Computed values

ordered Sn₀.₂Si₀.₈C (P3m1, no. 156) by DFT (LDA) → directional harmonic mean hole mass ⟨1/m_h*⟩⁻¹ 0.602 mₑ
ordered Ge₁.₅Si₁.₅N₄ (C2, no. 5) by DFT-PBE (remark: doubtful) → directional harmonic mean hole mass ⟨1/m_h*⟩⁻¹ 1.371 mₑ
cubic PbZrO₃ by TPSS (remark: doubtful) → directional harmonic mean hole mass ⟨1/m_h*⟩⁻¹ 1.573 mₑ
Sr₂ScTaO₆ (Amm2, no. 38), +3.6% shear strain between [001] and [100] by vdW-DF (remark: doubtful) → directional harmonic mean hole mass ⟨1/m_h*⟩⁻¹ 1.488 mₑ
thortveitite-type Zn₂V₂O₇, +2% biaxial strain in the (010) plane by DFT-PBEsol (remark: doubtful) → directional harmonic mean hole mass ⟨1/m_h*⟩⁻¹ 2.504 mₑ
NaTlO (P6₃mc, no. 186), +0.5% biaxial strain in the (0001) plane by WC → directional harmonic mean hole mass ⟨1/m_h*⟩⁻¹ 1.570 mₑ
ordered SiS₀.₅Se₁.₅ (C2, no. 5) by DFT-PBE → directional harmonic mean hole mass ⟨1/m_h*⟩⁻¹ 1.060 mₑ
SnGeSi2O8 (C2), +1.2% biaxial strain in the (100) plane by DFT-PBE (remark: doubtful) → directional harmonic mean hole mass ⟨1/m_h*⟩⁻¹ 3.617 mₑ
ordered GaTe₀.₂₅Se₀.₂₅S₀.₅ (P3m1, no. 156) by PBE+D3(BJ) (remark: doubtful: the gap is so narrow that the bands may be inverted) → directional harmonic mean hole mass ⟨1/m_h*⟩⁻¹ 0.248 mₑ
ordered GeS₀.₂₅Se₀.₂₅Te₀.₅, nanosheet, +2% biaxial strain in its plane by DFT-PBE → directional harmonic mean hole mass ⟨1/m_h*⟩⁻¹ 0.260 mₑ
beta-NaS, at 6 GPa by optB88-vdW (remark: doubtful) → directional harmonic mean hole mass ⟨1/m_h*⟩⁻¹ 0.876 mₑ
GeSi₁₁ (P4̄m2, no. 115), +3.6% biaxial strain in the (001) plane, other dimensions held by DFT-PBE → directional harmonic mean hole mass ⟨1/m_h*⟩⁻¹ 0.183 mₑ, strain energy 31.44 meV atom⁻¹, mean in-plane normal stress in the tension-positive convention 6.293 GPa
ordered Sn₀.₅Si₀.₅O₂ (P6₃, no. 173) by DFT-PBEsol → directional harmonic mean hole mass ⟨1/m_h*⟩⁻¹ 2.961 mₑ
Si₃P₄ (P31c, no. 159) by PBE+D3 → directional harmonic mean hole mass ⟨1/m_h*⟩⁻¹ 1.538 mₑ
Hf3ZrS5Se3 (Cm) by PBE+D3(BJ) → directional harmonic mean hole mass ⟨1/m_h*⟩⁻¹ 0.263 mₑ
Mo2SSe3 (P3m1) by PBE+D3(BJ) → directional harmonic mean hole mass ⟨1/m_h*⟩⁻¹ 1.128 mₑ